RPBE//rev-vdW-DF2 predicts that the reaction Ru(cymene)(chd)* → Ru(cyclo[C(CH(CH3)2)CHCHC(CH2)CHCH])(chd)* + H* on Ru(0001) precovered with 7.5 O per nm² (1.59 nm² cell, chd: 1,3-cyclohexadiene, cymene: p-cymene) (remark: any barrier to entering the layer is left out) has an apparent activation energy relative to the gas-phase reactant of 1.51 eV.